{"compound": "Cu4Li3NaO4", "space_group": "Imm2", "method": "DFT-r2SCAN", "conduction-band effective mass [m_0]": 0.65}
{"compound": "ScInSi2O7", "space_group": "C2", "method": "PW91", "conduction-band effective mass [m_0]": 0.54}
{"compound": "Mg2Na4SSe3", "space_group": "Fmm2", "method": "DFT-PBEsol", "conduction-band effective mass [m_0]": 0.25}
{"compound": "2H-S2Sn", "space_group": "P-3m1", "system": "2D sheet, number of layers: 1", "method": "DFT (LDA)", "conduction-band effective mass [m_0]": 0.37}